Calculated properties

r²SCAN+SOC run on AlNb2C MAX phase, Ag_Al, with 25% silver finished: DOS near EF (about ±0.4 eV) = 0.396 states/eV per atom
r²SCAN+SOC run on Ru3Pt4NiAl4 (Cm), Cu substituting for Pt (next to 3 Al and 5 Ru), 1 in 12 finished: DOS near EF (about ±0.4 eV) = 0.673 states/eV per atom
GGA-PBEsol run on LaPt2B2C (lanthanum platinum borocarbide) (I4/mmm, #139), P_C, 1 in every 5 substituted finished: DOS near EF (about ±0.4 eV) = 0.383 states/eV per atom
GGA-PBEsol run on Sr2Pd4PAs3 (P-4m2) finished: DOS near EF (about ±0.4 eV) = 0.493 states/eV per atom
MVS run on Ni4Mn2PtFe (Amm2, #38) finished: DOS near EF (about ±0.4 eV) = 0.645 states/eV per atom, spin polarization around the Fermi energy = -54.08 %, largest local magnetic moment (spin contribution) = 3.627 μB
r²SCAN+rVV10 run on AcMnOTe2 (C2/m), neutral Ac interstitial, 30-atom cell (remark: not the ground state) finished: DOS near EF (about ±0.4 eV) = 0.206 states/eV per atom, spin polarization around the Fermi energy = 85.33 %, total magnetization of the cell = 27 μB, largest local magnetic moment (spin contribution) = 4.155 μB
DFT-LDA run on Ca2PtPdSn4 (Amm2), neutral Pt vacancy, 32-atom cell finished: DOS near EF (about ±0.4 eV) = 0.386 states/eV per atom
r2SCAN meta-GGA run on Ca2TiPd3Sb4 (C222), Sn substituting for Sb (site 1 of 3), 1 in 12 finished: DOS near EF (about ±0.4 eV) = 0.373 states/eV per atom, spin polarization around the Fermi energy = 22.00 %, largest local magnetic moment (spin contribution) = 0.502 μB
HSE06 hybrid DFT run on Al4Nb2La (I4/mmm, #139) finished: DOS near EF (about ±0.4 eV) = 0.577 states/eV per atom
HSE06 hybrid DFT run on Ag5Pd2La4 (P-1, #2) finished: DOS near EF (about ±0.4 eV) = 0.571 states/eV per atom
HSE12s run on HfZrNb2N4 (P3m1), neutral Hf vacancy, 32-atom cell finished: DOS near EF (about ±0.4 eV) = 0.251 states/eV per atom
r²SCAN+rVV10 run on MoTaS3Te (Imm2, #44), Ta_Mo⁰, cell size N_atoms = 24 (remark: doubtful: the cells may differ in a second way, such as a distortion that only some of them made, so their differences needn't come from the stated change) finished: DOS near EF (about ±0.4 eV) = 0.346 states/eV per atom
GGA-PBEsol run on PtLaGe2 (P2_1/m, #11) finished: DOS near EF (about ±0.4 eV) = 0.390 states/eV per atom
optPBE-vdW run on ordered Zr0.5Ti0.5MoSi2 (Pmm2, #25), O_i⁰, cell size N_atoms = 32 finished: DOS near EF (about ±0.4 eV) = 0.652 states/eV per atom
GGA-PBEsol run on CuPt3Y2Ge4 (P-4m2, #115), Cu_Y⁰, cell size N_atoms = 30 finished: DOS near EF (about ±0.4 eV) = 0.440 states/eV per atom
r2SCAN meta-GGA run on L21 AlRu2Nb, Zn_Ru, 1 in every 16 substituted finished: DOS near EF (about ±0.4 eV) = 0.157 states/eV per atom